| formula | symmetry | functional | effective mass of electrons [m_0] |
|---|---|---|---|
| Sc7AlN8 | Fmm2 | LDA | 0.41 |